{"formula": "zinc-blende BP", "sg": "F-43m", "case": "Cr interstitial defect", "xc": "DD-RSH-CAM", "distance between Cr and its nearest neighbor B in the +2 charge state [Å]": 2.08, "distance between Cr and its nearest neighbor B in the +1 charge state [Å]": 2.08, "distance between Cr and its nearest neighbor B in the 0 charge state [Å]": 2.00, "distance between Cr and its nearest neighbor B in the -1 charge state [Å]": 2.03}